Computed values

We ran LAK on Hg2SnS2Te (space group I4/mmm) (at 3 GPa) and found that its calculated band gap E_g is 0.00 eV.
When Sc₃LaO₆ (space group Imm2) (under biaxial strain of -1% in the (010) plane) is calculated with mBJ (remark: doubtful), the electron band mass is 6.36 m0.
When C16H30Si2 (space group P-1) (at 0.5 GPa) is calculated with rVV10, the lowest optical-branch frequency at the BZ center (negative for an imaginary mode) is 53.79 cm⁻¹.
We ran HSE06 hybrid DFT on NbCo6Cu5 (space group Cmmm) (on the lattice of NbCo6Al5) and found that its magnetic moment per atom is 0.94 μ_B/atom.
When FeTi₂LaO₆ (space group R3) is calculated with rSCAN, the density of states within about 0.2 eV of the Fermi energy is 0.526 states/eV per atom, the spin polarization around the Fermi energy is -98.05 % and the largest local magnetic moment (spin contribution) is 3.519 μB.
We ran DFT (PBEsol) on ZnBa₃P₂O (space group P4/mmm) and found that its electron band mass is 0.42 m0.
We ran r2SCAN meta-GGA on Rh₂V (space group I4/mmm) (cell parameters taken from CrRh₂) and found that its density of states within about 0.2 eV of the Fermi energy is 1.025 states/eV per atom, its ⟨v_F⟩ is 4.385 10⁵ m/s, its Hill shear modulus is 111.3 GPa, its isotropic Young's modulus in the Voigt–Reuss–Hill (VRH) scheme is 298.0 GPa, its elastic constant C11 is 519.8 GPa and its elastic constant C12 is 142.2 GPa.
We ran SCAN on Bi2GeN2O2 (space group P-3m1) and found that its electron band mass is 0.41 m0.